Calculated properties

According to HSE06@PBE, MgCd₂ZnS₄(11-20) surface in P3m1 (8.0 Å slab) has an E_vac − E_VBM of 6.85 eV.
At the DFT-PBEsol level, Li on the Cu site (7-fold site) in Cu₃Se₂ in Cm (1 out of 18) shows a cell length a of 8.716 Å, a unit-cell parameter b of 8.894 Å, a c of 4.371 Å, a mean dopant–neighbour distance over the 7 closest atoms of 2.548 Å and a relative change in mean atomic volume of 0.421 %.